Simulation summary

At the PBE level, a thin film exposing the (001) face of In (approx. thickness 14 Å, Au instead of the outermost In) shows an average DOS within approximately ±0.2 eV of the Fermi level of 0.354 states/eV per atom.

According to optB88-vdW, WMoSeTe₃ (P3m1) has a calculated max. energy gap near EF of 0.609 eV and a calculated ε(lowest unoccupied) − ε(highest occupied) of 0.609 eV.

According to HSE06@PBE, Mg3SSe2 (P-3m1) has a calculated minimum direct band gap of 3.681 eV.

According to r²SCAN, a silver-for-tin substitution in Cd₂SnS₂Se (I4mm) (1-in-5 replacement) has an average DOS within approximately ±0.4 eV of the Fermi level of 0.148 states/eV per atom.

According to rVV10, an indium-for-copper substitution in SnCuO₂ (P4mm) (1-in-8 replacement) has an average DOS within approximately ±0.4 eV of the Fermi level of 0.272 states/eV per atom.

According to PBEsol, the (110) surface of HfCoSi (F-43m) (10.1 Å film) has a surface energy γ of 1.9 J/m².

At the LDA (VWN) level, Sc2Al (P63/mmc) shows an average DOS within approximately ±0.2 eV of the Fermi level of 1.283 states/eV per atom.

At the PET-OMAD-S (machine-learned potential) level, the (010) surface of Hf2CN (Pmmn) (6.9 Å film) shows a surface energy γ of 1.8 J/m².